Compound	Symmetry	System	Theory	Calculated band gap [eV]
In5PAs2Sb2	C2/m, No. 12	shear strain of +4.5% between the [001] and [010] directions	HISS	0.00
ordered WSi0.75Ge1.25	Imm2, No. 44	-	HISS+SOC	0.00